DFT results

Calculations on LaCoAl4 (Pmma) with GGA-PBE yield a bulk modulus of 86 GPa. Calculations on CsVCl₆ (C2/c) with GGA-PBE yield a density of 2.62 g/cm³, an energy above competing phases of -3 meV/atom and a cohesive energy of 3.15 eV/atom.